Calculated properties

HSE06 hybrid DFT run on EuNiGa6 (P4/mmm) finished: E_f = -0.4 eV per atom
HSE06 hybrid DFT run on AuBa2S2Br (No. 166) finished: E_f = -1.8 eV per atom
rSCAN run on Y6C2N (C2/m) (remark: doubtful: it includes the strain energy of another functional's geometry) finished: E_f = -0.8 eV per atom
HSE06 hybrid DFT run on Au2Bi3 (P63/mmc) finished: E_f = 0.0 eV per atom
DFT (PBEsol) run on Ir4Ru5Nb3 (No. 47) finished: E_f = -0.4 eV per atom
HSE06 hybrid DFT run on RuNiLaBaO6 (No. 82) (remark: doubtful: it includes the strain energy of another functional's geometry) finished: E_f = -2.2 eV per atom
r2SCAN+D3(BJ)-ATM+SOC run on IrHf5 (No. 12) finished: E_f = -0.3 eV per atom
optPBE-vdW run on Al2Cu3RhZr2 (No. 156) (remark: doubtful: it includes the strain energy of another functional's geometry) finished: E_f = -0.5 eV per atom
PET-OMat-S (machine-learned potential) run on ZnPtCoTi (No. 216) (remark: not the ground state) finished: E_f = -0.6 eV per atom
vdW-DF run on CdPb4S3Se2 (No. 160) (remark: doubtful: it includes the strain energy of another functional's geometry) finished: E_f = -0.7 eV per atom
PET-OMat-S (machine-learned potential) run on Ni3CuInBi (P-6m2) finished: E_f = 0.2 eV per atom
OFR2 run on Pd5CrP (No. 123) (remark: doubtful: it includes the strain energy of another functional's geometry) finished: E_f = -0.3 eV per atom
DFT (PBEsol) run on ordered Ba1.5Sr0.5SnO4 (No. 38) finished: E_f = -2.5 eV per atom
PET-OMAD-S (machine-learned potential) run on Cu6S5Se (No. 160) finished: E_f = -0.2 eV per atom
HSE06 hybrid DFT run on rutile SnO2 (P42/mnm) (remark: doubtful: it includes the strain energy of another functional's geometry) finished: E_f = -1.7 eV per atom; vs experimental value: formation enthalpy = -580.7 kJ/mol (tetragonal, 298 K)
HSE06 hybrid DFT run on Al3IrNb2 (No. 194) (remark: doubtful: it includes the strain energy of another functional's geometry) finished: E_f = -0.7 eV per atom